Simulation summary

MACE-MPA-0 (machine-learned potential) predicts that AlKTe2 [No. 140] (-2% biaxial strain in the (001) plane) has a mean atomic volume of 32.6 A^3/atom.
SevenNet-0 (machine-learned potential) gives ZrSi2O6 [No. 21] (+2.4% biaxial strain in the (001) plane) a mean atomic volume of 17.9 A^3/atom.